Simulation summary

When InAl2As2Sb [Imm2] is calculated with MACE-MPA-0+D3(BJ) (machine-learned potential) (remark: without LO-TO splitting), the highest zone-center phonon frequency is 345 cm-1.